Computed values

crystal & case & functional & d(O–Ga) for the 2 closest Ga neighboring O or its starting site [angstrom] & O–Ga bond-stretching force constant k (2 closest Ga among the neighbours of O and of its original site) [eV/Å²] & O–Ga distance for the 3rd nearest Ga atom among the neighbors of O and of its initial site [angstrom] & O–Ga stretching force constant for the 3rd nearest Ga among the neighbors of O and of its initial site [eV/Å²] & 4th shortest O···Ga contact distance among Ga atoms adjacent to O or to its initial position [angstrom] & O–Ga stretching force constant for the 4th nearest Ga among the neighbors of O and of its initial site [eV/Å²] \\
\hline
GaSb (gallium(III) antimonide) & O(Sb) defect, charge state -1, O relaxed off-center & r²SCAN & 1.97 & 5.6 & 2.00 & 4.3 & 3.38 & 0.3 \\